tetragonal Cu3PSe4 (I-42m, #121) was studied in DFT (r2SCAN), where its bulk modulus B_0 equals 72 GPa.
orthorhombic FeTi6N4 (Cmcm, #63) was studied in r²SCAN+rVV10, where its width of the spectral range with hyperbolic behavior equals 0.00 eV, its metric chroma (C*) equals 3, its CIE 1976 lightness (L*) equals 78, its CIELAB red–green component equals 2, its CIELAB b* equals 2 and its minimum plasma energy over polarizations equals 2.69 eV.
Within phonons at Γ and the response to a field (r²SCAN), tetragonal Al2CS (I-42d, #122) is found to have a zero-frequency dielectric constant ε(0) given to AMSET of 9.9 and an effective polar phonon energy of 71 meV.
Within DFT (r2SCAN), A-site-ordered perovskite BiCu3Mn4O12 is found to have a formation energy per atom of -1.56 eV atom⁻¹.
Within Boltzmann equation in r²SCAN, with Mg's mass set to 65.4, corundum-type Mg4Ta2O9 (P-3c1) (temperature: 300, mass of: Mg, mass: 65.4) is found to have a κ_l,avg (300 K, BTE, r2SCAN, mass of one element modified) of 7.57 W/(m·K), a r2SCAN Boltzmann-transport lattice thermal conductivity κ_l along the best-conducting direction at room temperature after mass substitution on one element of 8.25 W/(m·K), a κ_lat along the lowest-conductivity axis (T = 300 K, BTE, r²SCAN, mass of one atomic species changed) of 7.23 W/(m·K), a ratio of κ_ph along the most conductive direction to that along the least conductive at room temperature with one element assigned a different mass (Boltzmann transport, r²SCAN meta-GGA) of 1.14, a direction-averaged κ_L at room temperature without isotope scattering (r2SCAN phonon BTE, modified atomic mass for one element) of 7.69 W/(m·K) and an average frequency-normalised phonon broadening at room temperature from Boltzmann transport in r2SCAN with a modified mass for one element of 2.13 %.
orthorhombic ZnInON (Pca2_1, #29) was studied in HSE06 with spin-orbit coupling where it matters, at 300 K, where its hole density-of-states effective mass (HSE06) equals 3.12 m_0.
orthorhombic Ca3In2O6 (Pmc2_1, #26) was studied in self-consistent phonons (a learned potential corrected by r²SCAN, on DFT's structure as the potential relaxed it when warm), where its vibrational free energy at room temperature from SCPH with an r2SCAN-corrected potential equals 27.5 meV per atom, its mean atomic volume at room temperature by SCPH with an r²SCAN-corrected machine-learned force field equals 13.41 Å^3/atom and its vibrational anharmonicity σ at room temperature calculated by SCPH with an r2SCAN-corrected machine-learning force field equals 0.226.
Within HSEsol, InAlO3 (P63/mmc) is found to have a cell volume per atom of 10.6 Å^3/atom.